At the r2SCAN level, InScAsI in P-6m2 shows a density of electronic states g(E) within roughly 0.2 eV on either side of the Fermi level of 0.356 states/eV per atom.

At the r2SCAN level, BaNi2AsSb in I4mm shows a density of electronic states g(E) within roughly 0.2 eV on either side of the Fermi level of 0.657 states/eV per atom.